K14In4O13 [P21/c] | r²SCAN shifted to the HSE06 gap | refractive index n (λ → ∞) 1.69 | high-frequency dielectric constant 2.87 | refractive index n (λ = 589 nm) 1.74 | long-wavelength Δn 0.015 | birefringence Δn at 589 nm 0.015 | Abbe number 18
Y₅AgGa₄ [P4/mmm] | r²SCAN | energy width ΔE of the hyperbolic window 0.00 eV | mean imaginary dielectric constant ε₂ due to interband transitions at wavelengths of 800 to 2500 nm 34
Fr₂CrS₂ [Ibam] | r²SCAN+rVV10 shifted to the HSE06 gap | calculated absorption threshold measured from the band-gap energy 0.11 eV | direct optical absorption onset E_onset at 10 μm⁻¹ 4.17 eV | absorption coefficient at 589 nm from direct transitions 0.00 per μm | theoretical maximum power conversion efficiency of a 0.5 μm thick solar cell from direct absorption 13.1 %
NaTl2AcBr6 [P21/c] | r²SCAN+rVV10 | electron occupation of the 4p subshell per bromine atom 5.4 | barycentre of the filled part of the Br 4p band referenced to the valence band edge Ev -1.44 eV
CaLa2Ga3 [P4/mmm] | r²SCAN | absorption cross section per unit volume of a small sphere in water from 400 to 700 nm 17 μm²/μm³ | absorption cross section per unit volume of a small sphere in water from 700 to 1350 nm 4.4 μm²/μm³
MnNi₄Ir [Cmmm] | r²SCAN | absorptive part of the interband relative permittivity at 3 eV 16 | absorptive part of the interband relative permittivity at 5 eV 6.0
Na₂PaTe₃ [C2/m] | HSE06 | calculated electronic band gap 2.33 eV
Ba2CuUO6 [I4/mmm] | r²SCAN+U | electron occupation of the 5f subshell per uranium atom 2.5 | barycentre of the filled part of the U 5f band referenced to the valence band edge Ev -2.48 eV | electron occupation of the 2p subshell per oxygen atom 4.9 | barycentre of the filled part of the O 2p band referenced to the valence band edge Ev -2.60 eV